First-principles data

## HCOOH on the (110) surface of molybdenum precovered with 1.7 (CH3)3CN species per nm², 1.75 nm² surface supercell
optB88-vdW//rev-vdW-DF2 results
remark: the same calculation in rev-vdW-DF2 missed its lab check on clean surfaces; the clean surface's cell may differ in width
adsorption energy difference from the bare surface (positive if weaker): -0.06 eV